| Crystal | System | Functional | Remark | Energy of the conduction valley at 0.33 of the way from Γ to Z relative to the band edge (undoped host) [eV] | Change on doping in the energy of the conduction valley at 0.33 of the way from Γ to Z relative to the band edge [eV] |
|---|---|---|---|---|---|
| Si3Ge (P-4m2) with Sb on 12.5% of the Ge sites (1.5×10²¹ cm⁻³) | ordered alloy, periodic array of neutral dopants, at the undoped r2SCAN lattice, no spin-orbit coupling | TASK on r2SCAN geometries | not checked against measurements | 0.254 | 0.133 |
| Si3Ge (P-4m2) with C on 4.17% of the Si sites (1.5×10²¹ cm⁻³) | ordered alloy, periodic array of neutral dopants, site beside 4 Si, at the undoped r2SCAN lattice, site symmetry -42m, no spin-orbit coupling | r2SCAN | not checked against measurements; another form is close in energy, and other methods may prefer it | 0.189 | 0.062 |
| Si3Ge (P-4m2) containing 1.5×10²¹ Ga atoms/cm³ in place of 12.5% of the Ge atoms | ordered alloy, periodic array of neutral dopants, at the undoped r2SCAN lattice, no spin-orbit coupling | r2SCAN | not checked against measurements | 0.189 | -0.024 |
| Si3Ge in the P-4m2 structure with 0.694% substitution of Si by In (2.5×10²⁰ cm⁻³) | ordered alloy, periodic array of neutral dopants, site beside 2 Si and 2 Ge, at the undoped r2SCAN lattice, site symmetry mm2, no spin-orbit coupling | TASK on r2SCAN geometries | not checked against measurements; another form is close in energy, and other methods may prefer it | 0.254 | -0.006 |
| Si3Ge in the P-4m2 structure with 0.694% substitution of Si by B (2.5×10²⁰ cm⁻³) | ordered alloy, periodic array of neutral dopants, site beside 4 Si, at the undoped r2SCAN lattice, site symmetry -42m, no spin-orbit coupling | LAK on r2SCAN geometries | not checked against measurements; another form is close in energy, and other methods may prefer it | 0.156 | 0.010 |
| Si3Ge (P-4m2) with Ga on 3.12% of the Ge sites (3.8×10²⁰ cm⁻³) | ordered alloy, periodic array of neutral dopants, at the undoped r2SCAN lattice, no spin-orbit coupling | LAK on r2SCAN geometries | not checked against measurements | 0.156 | -0.006 |
| Si3Ge in the P-4m2 structure with 6.25% substitution of Ge by Sb (7.5×10²⁰ cm⁻³) | ordered alloy, periodic array of neutral dopants, at the undoped r2SCAN lattice, no spin-orbit coupling | TASK on r2SCAN geometries | not checked against measurements | 0.254 | 0.073 |
| Si3Ge in the P-4m2 structure with 3.12% substitution of Ge by Sn (3.8×10²⁰ cm⁻³) | ordered alloy, periodic array of neutral dopants, at the undoped r2SCAN lattice, no spin-orbit coupling | r2SCAN | not checked against measurements | 0.189 | 0.005 |